Calculated properties

formula  system  functional  remark  result
amorphous Al<sub>2</sub>O<sub>3</sub>/amorphous InGa<sub>3</sub>Zn<sub>2</sub>O<sub>8</sub> heterostructure  O atom (bonded to 1 H at 0.96 Å, 1 Al at 1.88 Å and 1 Ga at 1.97 Å; bonded to the added H; 0.4 Å into the amorphous Al2O3 from the interface) at an O vacancy with added 2 H (charge +2; 0.9 Å into the amorphous InGa3Zn2O8 from the interface) in a stack  r2SCAN ΔSCF on HSE06 geometries  atoms' shifts narrowly missed their lab check; one small model of the interface; includes a wider rearrangement of the stack  O 1s BE shift vs. the same atom without the defect 1.45 eV
acetic acid adsorbed on Ir(111), with a quarter layer of O in fcc hollows (2×2)  molecular adsorption, coverage 0.98 nm⁻²  r2SCAN+rVV10  at best metastable, as a reacted form is lower in r2SCAN+rVV10  substrate deformation energy E<sub>def</sub>,sub 0.09 eV; adsorbate deformation energy 0.22 eV; interaction energy of the deformed adsorbate and surface -1.53 eV; nonlocal vdW term of the adsorption energy -0.34 eV
Ru(0001) (clean surface)  tetrakis(ethylmethylamido)hafnium adsorbed on a full inhibitor layer of butylphosphonic acid (bound by BuPO3H2 → PC4H10O3* + ½ H2; 5.7 per nm²), 1.57 nm² supercell, gas pressure 10 Pa  transition-state theory on rev-vdW-DF2//r2SCAN+rVV10  not checked against measurements; the reference layer relaxed to a lower form; with estimated vibrations  lg θ<sub>eq</sub> for molecular adsorption at 250 °C, with no reactions considered -10.7
Be-doped anatase TiO<sub>2</sub> (1 Be substituting for Ti and 1 interstitial Be per 16 formula units)  space group P1, fully optimized lattice, most stable atomic arrangement found, axes referred to ideal anatase with a ≤ b  DFT-PBEsol  the same calculation in PBEsol on the r2SCAN+rVV10 structure missed its lab check  electronic dielectric constant along a 6.10; ε<sub>∞</sub> (E ∥ b) 6.49; c-axis electronic dielectric constant 5.89
elementary step WOI* + * → WO* + I* on tetragonal WSi<sub>2</sub>(112) with Si termination  -  r2SCAN+rVV10//rev-vdW-DF2  the same calculation in rev-vdW-DF2 missed its lab check; the surface itself rearranges  E<sub>a</sub> from the adsorbed reactant 0.65 eV
a-SiO<sub>2</sub> (4.1 OH/nm²)  reaction O-H* + HfCp2Cl2 → O-Hf(C5H5)2Cl* + HCl (HfCp2Cl2 = dichlorobis(cyclopentadienyl)hafnium) at a full inhibitor layer of acetic acid (bound by AcOH + OH* → C2H3O2* + H2O; 3.4 per nm²), less one molecule per cell,, 1.45 nm² supercell, gas pressure 10 Pa  transition-state theory on ωB97M-V//r2SCAN+rVV10  not checked against measurements; an unconfirmed saddle; one patch of a glass that a learned potential made; the separated products may be too high; the slab has a lower form; with estimated vibrations  log10 of the net rate per site in s⁻¹ at 150 °C, ignoring competing reactions -2.6; log10 of the net rate per site in s⁻¹ at 250 °C, ignoring competing reactions -2.6; log10 of the net rate per site in s⁻¹ at 350 °C, ignoring competing reactions -2.5
CH<sub>3</sub>NCH<sub>2</sub> adsorbed on the Al/Sc termination of Al<sub>3</sub>Sc(111)  -  RPBE//rev-vdW-DF2  the same calculation in rev-vdW-DF2 missed its lab check  E<sub>ads</sub> (negative if bound) -1.06 eV; formation energy relative to CH<sub>4</sub>(g), NH<sub>3</sub>(g) and H<sub>2</sub>(g) 2.26 eV
amorphous gallium-zinc oxide (1:1 Ga:Zn)  Ga atom (neighbours O at 1.83, 1.84, 1.87 and 1.93 Å; nearest metal Zn at 3.07 Å; 4.59 Å from the defect) at an O vacancy (charge +1; the missing O was bonded to 2 Ga and 1 Zn; nearest metals Ga at 1.7 Å, Ga at 2.9 Å, Zn at 3.0 Å, Ga at 3.0 Å and Ga at 3.7 Å)  LAK on r2SCAN geometries  not checked against measurements; a learned potential made the glass; the isotropic part lacks core polarization; this form is never the stable one in HSE06  ⁶⁹Ga isotropic hyperfine coupling constant 84.5 MHz; ⁶⁹Ga principal hyperfine coupling (smallest in magnitude) 81.7 MHz; intermediate-magnitude principal value of the ⁶⁹Ga hyperfine tensor 82.4 MHz; largest-magnitude principal component of the gallium-69 hyperfine interaction 89.4 MHz
an In vacancy with added 2 H near the interface of amorphous Al2O3 on amorphous In3GaZn2O8  2.3 Å into the amorphous In3GaZn2O8 from interface 1  HISS  one site in one model; a metastable level in HSE06; the glass itself may hold the carrier; the same calculation in HSE06 missed its lab check  ε(+1/0) − E<sub>VBM</sub>, a-In<sub>3</sub>GaZn<sub>2</sub>O<sub>8</sub> 3.04 eV
180° DW on (31-40) in wurtzite-type GaN  IDB* model, kink interval 3½ cells, step mechanism: kink motion, biaxial strain (in the plane perpendicular to the polarization axis): +2%  r2SCAN+rVV10  -  mean bond distance around Ga atoms in the domain interior 1.964 Å; average length of the bonds formed by Ga at the domain boundary 1.960 Å; d<sub>mean</sub>(Ga) at the domain-wall-motion transition state 1.965 Å
gas-phase reaction Ta(NEt)(OH)3 → Ta(NEt)(OH)2 + OH  -  CCSD(T)//PBE0-D3(BJ)  not checked against measurements  bond dissociation enthalpy, ΔH_298 521.7 kJ/mol
an O vacancy with added S near the interface of amorphous SiO2 on amorphous InGaZnO4  1.3 Å into the amorphous InGaZnO4 from interface 1  DFT-r2SCAN  one site in one model; a metastable level in HSE06; the glass itself may hold the carrier; includes a wider rearrangement of the stack; the same calculation in HSE06 missed its lab check  ε(+4/+3) − E<sub>VBM</sub>, a-InGaZnO<sub>4</sub> 1.03 eV; ε(+3/+2) − E<sub>VBM</sub>, a-InGaZnO<sub>4</sub> 0.43 eV; ε(+2/+1) − E<sub>VBM</sub>, a-InGaZnO<sub>4</sub> 1.48 eV; ε(+1/0) − E<sub>VBM</sub>, a-InGaZnO<sub>4</sub> 0.32 eV